Task: estimate the r2SCAN+rVV10 result for the etch step (*Ge)2(*GeI)GeI + I(g) → (*Ge)2GeI2 + *GeI• (I• breaking the Ge-Ge dimer bond) on mono-I-terminated Ge(100)-(2×1) (one I bonded to each dimer atom) (lateral cell area of 1.28 nm²) (remark: a ligand bridges two atoms, which the equation doesn't show; other bonds change too; the product isn't quite the equation's; without the halogen atom's spin-orbit coupling).
Answer: difference in zero-point vibrational energy between the product and the separated reactants 0.00 eV

Task: estimate the GGA-PBEsol result for Nd-doped wurtzite GaN with Nd on 25% of cation sites (zero pressure, single Ga36Nd12N48 SQS realization, uniform (no nucleation or domain walls) switching through the layered hexagonal structure) (remark: the same calculation in r2SCAN+rVV10 missed its lab check; real films switch at far lower fields).
Answer: E_c,int from the path's maximum slope, forward direction 27.8 MV/cm and backward intrinsic coercive field (maximum-slope estimate from the switching path) 26.3 MV/cm

Q: What does LAK on r2SCAN geometries give for N-substituted CdTe (F-43m, 1.56% N occupancy on the Te site, 2.3×10²⁰ cm⁻³) (periodically repeated neutral impurity, at the pure host's r2SCAN+rVV10 lattice constants, SOC not included) (remark: the same calculation in HSE06 missed its lab check)?
A: The theoretical energy gap change due to doping, between the band edges of host character is -0.136 eV.

Task: estimate the HISS result for C_O-Va_O in α-Al2O3 (total magnetization (μB): 1 for q = +3, 0 for q = +2) (remark: it has rearranged away from the named sites; one charge is never the lowest (negative U); such values missed their lab check).
Answer: vertical transition energy for radiative electron capture, initial charge state +3 4.89 eV, Franck-Condon photoionization energy for electron release from charge +2 8.24 eV, vertical photoluminescence energy for hole capture at charge +2 1.21 eV and E_opt (vertical), hole photoionization to the valence band from charge +3 4.55 eV

Task: estimate the r2SCAN+rVV10 result for the band of the O-H stretch of OH bonded to Si (one mode per cell) at the reacting site after the step Si-O-H* + HfCl4 → Si-O-HfCl3* + HCl (earlier: SiCl4 binds at O-H and loses Cl as HCl, then H2O replaces the grafted group's Cl with OH, releasing HCl (three times)) on α-cristobalite SiO2(101) with 4.9 single silanols per nm² (1.6 nm² cell) (remark: the product may have lower forms).
Answer: ⟨d⟩ of the stretching bonds 0.959 Å and longitudinal interatomic force constant (Cartesian IFC) of the bond 51.1 eV/Å²

Task: estimate the r2SCAN+rVV10 result for the reaction In-O + H2 → In-H + H-O of one molecule with one In-O bond in amorphous InGaZnO4 (at one 2.18 Å bond picked as typical, with the attacked In bonded to 5 O, and the leaving O to 1 Ga, 1 Zn and 1 In at angles of 114° and 126° to the bond) (remark: not checked against measurements; a learned potential made the glass; the search is unsure in glasses with a metal).
Answer: initial-state energy (molecule next to the bond) referenced to the free gas and the bare glass 1.15 eV

Q: What does r²SCAN give for an O atom (bonded to 3 Ga; 3.07 Å from the defect) at an O vacancy (charge 0; the missing O was bonded to 3 Ga; nearest metals Ga at 1.6 Å, Ga at 2.5 Å, Zn at 2.6 Å, Ga at 2.6 Å and Ga at 3.3 Å) in amorphous InGaZnO_x (In/Ga/Zn molar ratio 1/3/2) (remark: such values missed their lab check; a learned potential made the glass)?
A: The ¹⁷O quadrupole coupling constant (C_Q) is 5.54 MHz and the η_Q is 0.49.

Q: What does LAK on r2SCAN geometries give for an H atom (of a hydroxyl; nearest O at 0.972 and 2.36 Å; its O has In at 2.17 Å (which has 6 O), In at 2.21 Å (6 O), In at 2.63 Å (5 O)) at an O vacancy with two H 2.2 and 4.7 Å away (charge +2; as one H on metal and a hydroxyl; the missing O was bonded to 2 In, 1 Ga and 1 Zn; the metals nearest to the vacant site are Zn at 2.0 Å, Ga at 2.1 Å, In at 2.5 Å, In at 2.9 Å and Ga at 3.2 Å) in amorphous InGaZnO_x (In/Ga/Zn molar ratio 1/2/1) (remark: such values missed their lab check, which had only other elements; a learned potential made the glass)?
A: The ²H C_Q is 0.283 MHz and the η_Q is 0.02.

Q: What does r2SCAN+rVV10 on rev-vdW-DF2 geometries give for an ordered monolayer of the alcohol C10H5F17O (R-OH → RO* + ½ H2, R = 1H,1H,2H,2H-perfluorodecyl) on bare Ni(111) (2.4 molecules per nm², 1 per cell) (remark: not checked against measurements)?
A: The average reaction energy per adsorbate (uncoated surface and gas as reference, negative = favourable) is -1.75 eV and the work function of the bare surface is 5.01 eV.

Q: What does HSE06 on r2SCAN geometries give for Se_P at the In core of the 30° Shockley partial dislocation in InP (F-43m, cubic) (Burgers vector 1/6⟨112⟩, line along ⟨110⟩, glide plane (111), core structure: glide set, with its core atoms paired along the line, one defect per 16.7 Å of line) (remark: the same calculation in r2SCAN missed its lab check in Si; includes the potential of a charged line, which depends on the cell)?
A: The defect–dislocation interaction energy, attraction counted as positive, Fermi energy 0.83 eV above the valence band edge is 0.29 eV and the defect–dislocation interaction energy, attraction counted as positive, Fermi energy 1.33 eV above the valence band edge is 0.29 eV.

Q: What does r2SCAN+rVV10 give for the etch step *SnF2 + *O + HF(g) + HF(g) → *SnF2-F + *O-H + HF(g) (HF splitting its H-F bond over SnF2 and O, with a second HF as the proton's relay) on fluorinated rutile SnO2(110), with 4.7 terminal F and 4.7 bridging F per nm² (at a site with one Sn that starts bonded to O at 2.02, O at 2.02, O at 2.03, O at 2.03, F at 2.08 and F at 2.08 Å, 1.29 nm² cell) (remark: sensitive to the slab's thickness)?
A: The ZPE(TS) − ZPE(adsorbed reactant) is -0.07 eV, the change in zero-point energy from the separated reactants to the transition state is 0.08 eV, the E_coads(with ZPE) − E_coads(without ZPE) for both molecules before reaction is 0.16 eV and the ΔE_ZPE (separated reactants → separated products) is 0.13 eV.

Q: What does r2SCAN-D4//ωB97X-D3(BJ) give for the gas-phase reaction MoOCl4 + Si(OH)(CH3)(OSiH3)2 → Mo(OSi(CH3)(OSiH3)2)(OH)Cl4 (second reactant: a molecular model of a silanol beside a methyl; surface modeled: a low-k organosilicate) (remark: not checked against measurements)?
A: The H(products) − H(reactants) at 298 K is -3.3 kJ/mol.

Q: What does ωB97M-V/SMD//B3LYP-D4 give for Si–N bond cleavage in Si(CH2SiH3)(OH)2-NHSiH3 (a cluster model of SiCN) by aqueous F⁻ in the presence of NH4⁺ (associative route in 1 M pre-associated etchant with 3 extra explicit solvent waters) (remark: this method missed its lab check; ωB97M-V's Si-N barriers are far below those from measured etch rates)?
A: The gas-phase electronic energy component of the Gibbs free energy of activation at 25 °C is -65.3 kJ/mol, the continuum solvation term of the activation Gibbs energy ΔG‡ at 25 °C is 54.6 kJ/mol, the ΔZPE term of the free-energy barrier ΔG‡ at 25 °C is 4.0 kJ/mol, the ΔH‡_thermal (25 °C, excl. ZPE) is -1.9 kJ/mol and the −TΔS contribution to ΔG‡ at 25 °C is 60.0 kJ/mol.

Task: estimate the HSE06 on r2SCAN geometries result for a Zn atom (bonded to 5 O at 1.89 to 2.41 Å) in amorphous In-Ga-Zn oxide (In:Ga:Zn = 2:1:3) (defect-free, quenched sample 4) (remark: such values missed their lab check; a learned potential made the glass).
Answer: ⁶⁷Zn quadrupolar coupling constant C_Q -22.7 MHz

Q: What does r²SCAN give for B on Mg's site next to Ti on Mg's site in MgO (Fm-3m) (charge +3, Cs symmetry, local vibrational mode: the 4th highest of 4) (remark: its lab check passed, but had no case like this)?
A: The harmonic wavenumber is 761 cm^-1 and the ω_harm (defect B: ¹¹B → ¹⁰B) is 783 cm^-1.

Task: estimate the transition-state theory on HSE06-D3(BJ)//r2SCAN+rVV10 result for the reaction PH2C(CH3)3(g) → PHC(CH3)3* + H* (dissociative adsorption; PHC(CH3)3 goes to the In atom and H to the As atom) at two bonded surface atoms (bare In and bare As) on InAs(110) surface without adsorbates (1.57 nm² slab cell) (remark: r2SCAN+rVV10 missed its lab check on barriers).
Answer: log10 of the rate constant in s⁻¹ from the adsorbed state at 400 °C 1.9, log10 of the rate constant in s⁻¹ from the adsorbed state at 550 °C 3.9 and log10 of the rate constant in s⁻¹ from the adsorbed state at 700 °C 5.4